Computed values

## unmodified Cu2O (111) surface, ordered monolayer of the carboxylic acid C13H23F3O2 (R-COOH → RCOO* + H*, R = 12,12,12-trifluorododecyl, H* on a surface anion)
rev-vdW-DF2 results
remark: this kind of calculation missed its lab check; a non-stoichiometric surface may be more stable; at one density or more, protons moved, so the layer isn't quite the equation's product; at one density or more, includes a rearrangement of the surface
packing density with the lower energy per molecule (2.15 vs. 3.23): 3.23 molecules/nm²

## clean Ru(0001) single-crystal surface, ordered monolayer of the carboxylic acid C11H5F17O2 (R-COOH → RCOO* + ½ H2, R = 1H,1H,2H,2H-perfluorodecyl)
rev-vdW-DF2 results
remark: this kind of calculation missed its lab check
SAM packing density with the lowest energy per adsorbate (2.27 vs 2.65 vs 3.17): 2.65 molecules/nm²

## clean Cu(111) single-crystal surface, ordered monolayer of the phosphonic acid C11H23O3P (R-PO(OH)2 → RPO3H* + ½ H2, R = undec-10-enyl)
rev-vdW-DF2 results
remark: this kind of calculation missed its lab check
SAM packing density with the lowest energy per adsorbate (3.64 vs 4.55 vs 5.21): 4.55 molecules/nm²

## clean Ag(111) single-crystal surface, ordered monolayer of the phosphonic acid C10H6F17O3P (R-PO(OH)2 → RPO3H* + ½ H2, R = 1H,1H,2H,2H-perfluorodecyl)
r²SCAN+rVV10 on rev-vdW-DF2 geometries results
remark: this kind of calculation missed its lab check
SAM packing density with the lowest energy per adsorbate (2.32 vs 2.78 vs 3.47): 3.47 molecules/nm²

## unmodified TiN (100) surface, ordered monolayer of the thiol C11H24S (R-SH → RS* + ½ H2, R = undecyl)
rev-vdW-DF2 results
remark: this kind of calculation missed its lab check
SAM packing density with the lowest energy per adsorbate (3.2 vs 3.74 vs 4.48): 4.48 molecules/nm²

## bare Co(0001), ordered monolayer of the thiol C4H10S (R-SH → RS* + ½ H2, R = butyl)
BEEF-vdW on rev-vdW-DF2 geometries results
remark: this kind of calculation missed its lab check
SAM packing density with the lowest energy per adsorbate (3.81 vs 4.76 vs 5.44): 5.44 molecules/nm²

## bare W(110), ordered monolayer of the thiol C12H23F3S (R-SH → RS* + ½ H2, R = 12,12,12-trifluorododecyl)
optB88-vdW on rev-vdW-DF2 geometries results
remark: this kind of calculation missed its lab check
SAM packing density with the lowest energy per adsorbate (3.54 vs 4.04 vs 4.72): 4.72 molecules/nm²

## bare AlN(10-10), ordered monolayer of the thiol C18H38S (R-SH → RS* + H*, R = octadecyl, H* on a surface anion)
optB88-vdW on rev-vdW-DF2 geometries results
remark: this kind of calculation missed its lab check
SAM packing density with the lowest energy per adsorbate (2.59 vs 3.24 vs 4.32): 2.59 molecules/nm²